| compound | space group | case | method | remark | result |
|---|---|---|---|---|---|
| HfZrO4 | Pc | interstitial H, net spin 0 μB at charge +1 and 1 μB at charge 0 | HISS | one charge is never the lowest (negative U); this method missed its lab check | (+/0) CTL above the VBM 6.00 eV; (+/0) CTL below the CBM 0.50 eV |
| α-cristobalite SiO2(101) with 4.9 single silanols per nm² | - | etch step (*NH)2(*O)SiF + HF(g) + H2O(g) → (*NH)(*O)SiF2···*NH2 + H2O(g) (HF adding across the Si-N back bond, with H2O as the proton's relay; NH in place of two of the site's O neighbours), 1.63 nm² cell | HSE06-D3(BJ)//r2SCAN+rVV10 | r2SCAN+rVV10 missed its lab check on barriers | energy barrier from the adsorbed state 0.96 eV; TS energy relative to separated reactants -0.25 eV; E_a,rev (from the adsorbed products) 0.58 eV |
| 2×1 reconstruction of the Si₀.₅Ge₀.₅ (100) surface terminated with one chlorine per dimerized atom | - | reaction BCl3 → BCl2* + Cl* (with further changes of bonds, opening one of the surface's Si-Ge bonds), lateral cell area 1.22 nm², under 10 Pa of gas | transition-state theory on r2SCAN+rVV10 | this method missed its lab check on sticking probabilities; one random arrangement of the alloy; other bonds change too; the product can fall back, so it assumes a further step that takes 1 s | log10(r_net / s⁻¹) per site at 150 °C, competing reactions neglected -24.6; log10(r_net / s⁻¹) per site at 250 °C, competing reactions neglected -22.5; log10(r_net / s⁻¹) per site at 350 °C, competing reactions neglected -20.9; log10(r_net / s⁻¹) per site at 450 °C, competing reactions neglected -19.8 |
| bimolecular gas-phase abstraction step CH₃ + TiBr₄ → CH₃Br + TiBr₃ | - | - | PBE0-D3(BJ)//ωB97X-D3(BJ) | the same calculation in ωB97M-V missed its lab check on transition metals' reaction enthalpies | enthalpy of reaction at 298 K 6.5 kJ/mol |
| solid Ga(iPr-amd)3 | - | molecular crystal, space group R3, 1 formula unit per primitive cell, hypothetical packing copied from the In analogue, an ordered model of a disordered crystal | r2SCAN+rVV10//rev-vdW-DF2 | the same calculation in rev-vdW-DF2 missed its lab check on differences between like compounds; melting and decomposition are ignored | base-10 logarithm of the vapor pressure in Pa at 25 °C -7.1; base-10 logarithm of the vapor pressure in Pa at 125 °C -0.7; base-10 logarithm of the vapor pressure in Pa at 175 °C 1.5; base-10 logarithm of the vapor pressure in Pa at 225 °C 3.2; sublimation temperature at 1 Torr vapor pressure 466 K |
| amorphous organosilicate dielectric (SiCOH) with a CH₂ bridge fraction of 0.25 (model composition Si₃₂C₁₆O₄₈H₃₂) | - | reaction Si-C + HCl → Si-Cl + H-C of one molecule with one Si-C bond, for one representative 1.86 Å Si–C bond, attacked Si coordinated by 2 O and 2 C, leaving C by 2 H and 2 Si, at 107°, 110° and 115° to the breaking bond | r2SCAN+rVV10 | this method missed its lab check on reaction energies; the glass is a bond-switching model | change in Gibbs free energy on reaction at 1 bar per gaseous species and 25 °C 0.88 eV; change in Gibbs free energy on reaction at 1 bar per gaseous species and 400 °C 1.47 eV; change in Gibbs free energy on reaction at 1 bar per gaseous species and 900 °C 2.24 eV |
| bixbyite In₂O₃ | Ia3̄ | complex formed by C at the O position and Ge at the In position, charge state +3, at the In site coordinated by 6 O at 2.13–2.23 Å | r²SCAN | - | Bader atomic charge at a single O site (distance to defect centre: 4.3 Å) -1.28 e |
| glassy InGaZnO₄ | - | O atom (of a hydroxyl; neighbours Zn at 1.97 Å (which has 4 O), Zn at 2.15 Å (5 O), Ga at 2.18 Å (6 O); H at 0.983 Å; 0.98 Å from the defect) at interstitial H (charge -1; as a hydroxyl; nearest metals Zn at 2.5 Å, Ga at 2.6 Å, Ga at 2.6 Å, Zn at 2.7 Å and In at 3.0 Å) | LAK on r2SCAN geometries | such values missed their lab check; a learned potential made the glass; it may ionize in a larger cell; metals trap two of the electrons, and in HSE06 such forms are almost never as stable as charge +1; includes a lasting rearrangement of the glass | ¹⁷O quadrupole coupling constant (C_Q) -4.83 MHz; electric field gradient asymmetry parameter 0.72 |
| GeHBr⁺ → GeBr⁺ + H (gas phase) | - | - | ωB97M-V//ωB97X-D3(BJ) | not checked against measurements | energy change on dissociation at 0 K 0.81 eV |
| elementary step CH₃CH₂CH₂CH₃* → CH₃CH₂CH₂CH₂* + H* at the Al/Ni-terminated (110) surface of NiAl | - | - | optB88-vdW//rev-vdW-DF2 | the same calculation in rev-vdW-DF2 missed its lab check | forward activation barrier from the adsorbed reactant 1.46 eV; E_TS relative to the gas-phase reactant 1.02 eV |
| intermediate in the aqueous cleavage of the Si-O bond of Si(OH)3-OSi(OH)3 (a cluster model of SiO2) by two HF | - | 3 further explicit waters, etchant at 1 mol/L, its parts already together, associative path; at this point: adduct | ωB97M-V/SMD//B3LYP-D4 | - | Si(central)–O(leaving) Wiberg index 0.55; IAO partial charge of the central Si 1.92 e; partial charge on the leaving oxygen from intrinsic atomic orbital analysis -1.05 e; Wiberg bond order (WBO) of the new silicon–fluorine bond 0.49 |
| the reaction CHCHCCH* + O* → CHCCHC* + OH* on Ir(211) | - | - | harmonic transition-state theory on rev-vdW-DF2 | this method missed its lab check on barriers | log10 of the forward rate constant in s⁻¹ at 200 °C, per site at unit coverages 0.5; log10 of the forward rate constant in s⁻¹ at 300 °C, per site at unit coverages 2.7; log10 of the forward rate constant in s⁻¹ at 400 °C, per site at unit coverages 4.3; log10(k_rev/s⁻¹) at 300 °C, per site at unit coverages 4.5 |
| native oxide of tungsten, modeled as amorphous WO₃ with 4.1 OH per nm² | - | full inhibitor layer of aniline (bound by aniline + OH* → C6H6N* + H2O), 1.46 nm² supercell, coverage of 2.7 molecules/nm² | r2SCAN+rVV10 | one patch of a glass that a learned potential made; this layer may not form | diameter of the largest gap after removing the most weakly bound molecule 6.2 Å; θ_vdW 0.68; maximum opening diameter 4.5 Å; average elevation of the molecules' outermost atoms above the surface 4.0 Å |
| bare C54-TiSi2(001) | - | surface Ti atom (bonded to 8 Si; 0.1 Å below the surface's top heavy atom; one of 8 alike) | r2SCAN on r2SCAN+rVV10 geometries | the thin slab distorts; the surface is metastable, as it has a lower form | initial-state Bader charge of Ti (no core hole) 1.21 e; Ti Bader charge (core-hole state, incl. hole charge) 0.81 e |
| initially uncovered monoclinic-phase HfO₂ (1̄11) facet following adsorption of 0.8 HF per square nanometre | - | reaction HF(g) → HF(surface, split or whole), 1.31 nm² slab cell | rev-vdW-DF2//r2SCAN+rVV10 | not checked against measurements; a rebuilt layer, which a real surface needn't reach | average reaction energy from zero to this coverage -1.96 eV |
| Si₂H₆/Mo(110), clean surface | - | coverage 0.89 per nm², reacted: split into 2 × SiH3 (on Mo), 1 Si-Si bond opened | rev-vdW-DF2 | the same calculation in r2SCAN+rVV10 missed its lab check; other products may be lower | E_ads for reactive adsorption from the gas phase (negative if exothermic) -4.54 eV |
| amorphous mixed oxide of indium, gallium and zinc in the atomic proportions 4:2:3 | - | Zn atom (bonded to 4 O at 1.93 to 2.01 Å), quenched structure 2, no defects | r²SCAN | such values missed their lab check; a learned potential made the glass | ⁶⁷Zn quadrupolar coupling constant C_Q -18.0 MHz; electric field gradient asymmetry parameter 0.67 |
| diamond cubic Si | - | complex formed by S on a lattice site and a Ni interstitial, M_tot = 0 μ_B at q = 0, M_tot = 1 μ_B at q = -1, metastable state at q = 0 | r²SCAN | it has rearranged away from the named sites; this method missed its lab check | (0/-) CTL above the VBM 0.54 eV; (0/-) CTL below the CBM 0.23 eV |
| cubic MgO | Fm3̄m | Mg knock-on, E_PKA = 61.6 eV, one run, T = 0 K, 184 atoms, CN = 6 (O), initial velocity along [0.39 -0.47 -1], 32° off the PKA→bonded neighbor vector, impact parameter b = 1.1 Å to O 1.8 Å ahead | r2SCAN molecular dynamics | - | instantaneous KE of the primary recoil (t = 386.31 fs) 0.07 eV; instantaneous KE of the primary recoil (t = 576.9 fs) 0.07 eV |
| elementary step HfCl₄* → HfCl₃* + Cl* at the Hf/N-terminated (100) surface of HfN | - | - | harmonic transition-state theory on r2SCAN+rVV10//rev-vdW-DF2 | the same calculation in rev-vdW-DF2 missed its lab check on barriers; the program warned about an electronic state | lg(k_fwd/s⁻¹) at 200 °C 0.7; lg(k_fwd/s⁻¹) at 300 °C 2.9; lg(k_fwd/s⁻¹) at 400 °C 4.4; log10(k_rev/s⁻¹) at 300 °C, per site at unit coverages 7.6; log10 of the probability of reaction per surface impingement from the gas at 300 °C 0.0 |
| the gas-phase dissociation TiOCl2 → TiOCl + Cl | - | - | ωB97M-V//ωB97X-D3(BJ) | not checked against measurements; unsure, as CCSD(T) disagrees | bond strength (BDE, 0 K) 4.41 eV |
| gas-phase reaction VCl3(NCO) → VCl3 + NCO | - | - | a collision-limit estimate on r2SCAN-D4//PBE0-D3(BJ) | not checked against measurements | log10 of an upper bound on the high-pressure rate constant in s⁻¹ at 200 °C -19.4; log10 of an upper bound on the high-pressure rate constant in s⁻¹ at 300 °C -12.8; log10 of an upper bound on the high-pressure rate constant in s⁻¹ at 400 °C -8.2 |
| wet-chemical oxidation of the Si-H bond in Si(OH)₃-H with aqueous PAA (peracetic acid) | - | stepwise oxidative pathway, 1 M etchant, 3 added explicit waters | ωB97M-V/SMD//B3LYP-D4 | this method missed its lab check; the change with temperature is unreliable; probably too high, as this functional overestimates saddles with a long O-O bond | overall free-energy barrier ΔG‡ (80 °C, largest climb from the reactants or any earlier minimum) 113.4 kJ/mol; lg(k/s⁻¹) per bond from Eyring theory at 80 °C and c(etchant) = 1 mol/L -3.9 |
| wurtzite ZnO | P63mc | interstitial Cr | r2SCAN with HSE06 band edges | a lower state may be missing; a further charge may be stable | most positive stable charge 3 e; lowest thermodynamically stable charge state 2 e |
| hexagonal HfReSi | P6̄2m | geometry optimized at the r²SCAN level | HSE06 + Boltzmann transport with a constant mean free path | not checked against measurements | three-axis average of the transverse orbital MR at a field-mean free path product of 100 T nm 0.76 %; three-axis average of the transverse orbital MR at a field-mean free path product of 1000 T nm 30 %; longitudinal Lorentz-force magnetoresistance Δρ/ρ_0 (three-axis mean, B × mean free path = 100 T nm) 0.47 %; longitudinal Lorentz-force magnetoresistance Δρ/ρ_0 (three-axis mean, B × mean free path = 1000 T nm) 12 % |
| dissociative ionization of gaseous Si(SiCl₃)Cl by electron impact to give SiCl + SiCl₃⁺ + 2 e⁻ | - | - | r2SCAN-D4//ωB97X-D3(BJ) | not checked against measurements | thermochemical threshold at 0 K 10.32 eV |
| bare TiN(100) versus amorphous Si3N4 with 4.3 NH2 and 4.3 NH per nm² | - | initial uptake of (1-ethyl-1,4-cyclohexadiene)(ethylbenzene)ruthenium after the inhibitor aniline (100 Pa; a full layer wherever it stays), precursor at 10 Pa | transition-state theory on optB88-vdW//r2SCAN+rVV10 (no better than guessing on published processes) | r2SCAN+rVV10 missed its lab check on sticking probabilities; first steps on ideal surfaces, not a film's selectivity; one patch of a glass that a learned potential made; the limits are for a further step that takes 1 s or no time; the slab has a lower form; this approach missed its lab check on selectivity; uptake on Si3N4 is rough; uptake on TiN(100) is rough | lower limit of the base-10 logarithm of the rate of uptake on TiN(100) relative to that on Si₃N₄ at 150 °C -57.4; lower limit of the base-10 logarithm of the rate of uptake on TiN(100) relative to that on Si₃N₄ at 250 °C -46.1; lower limit of the base-10 logarithm of the rate of uptake on TiN(100) relative to that on Si₃N₄ at 350 °C -38.5; log10 of the TiN(100)/Si₃N₄ uptake rate ratio, upper limit, at 150 °C -50.8; log10 of the TiN(100)/Si₃N₄ uptake rate ratio, upper limit, at 250 °C -42.3; log10 of the TiN(100)/Si₃N₄ uptake rate ratio, upper limit, at 350 °C -36.4 |
| cubic BN | F4̄3m | missing B atom, charge 0, spin 3/2, about Td symmetry, nucleus: B with 4 N at 1.52 to 1.58 Å, 1.52 Å from the atom with the most spin, mean of 12 alike | PBEsol on HSE06 geometries | - | isotropic hyperfine parameter a for ¹¹B -4.14 MHz; dipolar hyperfine coupling T of ¹¹B (A∥ = a_iso + 2T) 0.91 MHz; site spin magnetisation (Voronoi-cell integration) 0.001 electrons |
| short-circuited Al(001)/PbTiO₃(001)/Al(001) capacitor with a tetragonal P4mm film | - | 17 cation planes thick, ending in TiO2, fcc Al strained to fit the film, abrupt single-domain model | LDA on r2SCAN+rVV10 geometries | the same calculation in HSE06 missed its lab check; sensitive to the k-mesh; carriers spilled into the film in r2SCAN+rVV10, so barriers and fields reflect a pinned band edge, not the interface | electron barrier Φ_e at the interface with negative bound polarization charge -0.09 eV; Φ_n (P pointing toward the interface) -0.28 eV; p-type Schottky barrier with polarisation pointing away from the interface 1.67 eV; depth of the valence-band maximum below the electrode Fermi level (P toward the interface) 1.85 eV |
| gas-phase dissociative ionization e⁻ + BCl(OEt) → B(OEt)⁺ + Cl + 2 e⁻ | - | - | r2SCAN-D4//ωB97X-D3(BJ) | not checked against measurements | thermochemical threshold at 0 K 11.99 eV |
| a Si dangling bond (backed by two O and one Si) near the interface of SiO2 on Si0.75Ge0.25(110) strained to Si | - | 1.4 Å into the amorphous SiO2 from interface 1, total charge 0, reaction: Si-H → bare Si + H on a nearby anion | HSE | one path at one site in one model; this method missed its lab check | forward reaction barrier 3.43 eV; activation energy for the reverse reaction, E_a,r 0.95 eV; total-energy change from initial to final state 2.48 eV |
| gas-phase dissociative electron attachment e⁻ + Pd(allyl)F → Pd(allyl)⁻ (rearranged) + F | - | - | ωB97M-V//ωB97X-D3(BJ) | not checked against measurements | thermochemical threshold at 0 K 3.52 eV |